Calculated properties

crystal & symmetry & method & result \\
\hline
HfTeO5 & C2/c & the study of doping limits (r2SCAN, against HSE06's band edges) & n-type doping limit below the conduction-band bottom 1.03 eV; p-type doping limit above the valence-band top 0.72 eV \\
ZnCu2SiTe2S2 & C2 & the study of doping limits (r2SCAN, against HSE06's band edges) & n-type doping limit below the conduction-band bottom 1.11 eV; p-type doping limit above the valence-band top 0.11 eV \\
Al2Se3 & Cc & the study of doping limits (r2SCAN, against HSE06's band edges) & n-type doping limit below the conduction-band bottom 0.47 eV; p-type doping limit above the valence-band top -0.09 eV; higher doping limit 0.47 eV \\
AlGeO3 & P-31m & the study of doping limits (r2SCAN, against HSE06's band edges) & n-type doping limit below the conduction-band bottom 0.89 eV; p-type doping limit above the valence-band top 2.06 eV \\
wurtzite ZnS & - & the study of doping limits (r2SCAN, against HSE06's band edges) & n-type doping limit below the conduction-band bottom 0.20 eV; p-type doping limit above the valence-band top -0.45 eV \\
SnPb4TeS4 & R3m & the study of doping limits (r2SCAN+rVV10, against HSE06's band edges) & n-type doping limit below the conduction-band bottom 0.09 eV; p-type doping limit above the valence-band top -0.11 eV \\
Ga2GeTe & I-42d & the study of doping limits (r2SCAN+rVV10, against HSE06's band edges) & n-type doping limit below the conduction-band bottom 0.405 eV; p-type doping limit above the valence-band top -0.17 eV \\
BeZnGe2N4 & I-4 & the study of doping limits (r2SCAN, against HSE06's band edges) & n-type doping limit below the conduction-band bottom 0.71 eV; p-type doping limit above the valence-band top 1.41 eV \\
SnLiSbSe3 & P3m1 & the study of doping limits (r2SCAN+rVV10, against HSE06's band edges) & n-type doping limit below the conduction-band bottom 0.67 eV; p-type doping limit above the valence-band top -0.19 eV \\
corundum-type In2O3 & - & the study of doping limits (r2SCAN, against HSE06's band edges) & n-type doping limit below the conduction-band bottom -2.12 eV; p-type doping limit above the valence-band top 0.94 eV; lower doping limit -2.12 eV \\
MoSc2O6 & P4_2/mnm & the study of doping limits (r2SCAN, against HSE06's band edges) & n-type doping limit below the conduction-band bottom 0.04 eV; p-type doping limit above the valence-band top 1.80 eV \\
DyTl3Se3 & P2_1/m & the study of doping limits (r2SCAN, against HSE06's band edges) & n-type doping limit below the conduction-band bottom -0.02 eV \\